Computed values

Within LDA, the (100) facet of Bi₂Te₂Se (space group P2₁/m, No. 11) (12.3-Å-thick slab) is found to have an E_vac − E_CBM of 4.89 eV.